{"formula": "Sn2CuAu (11-20) surface", "sg": "No. 149", "case": "film thickness 7.3 Å", "xc": "PBEsol", "E_surf [J/m2]": 0.84}
{"formula": "PtSnS4", "sg": "No. 12", "case": "2D slab, 1L", "xc": "HSE06@PBE", "calculated minimum direct band gap [eV]": 2.567}
{"formula": "CuCo", "sg": "No. 187", "xc": "EAM (force field)", "remark": "without LO-TO splitting", "maximum zone-center phonon frequency (no LO-TO splitting) [cm^-1]": 294}
{"formula": "NiClI", "sg": "No. 160", "case": "2D slab, 1L", "xc": "PBE+D3(BJ)", "cleaving energy [J/m2]": 0.30}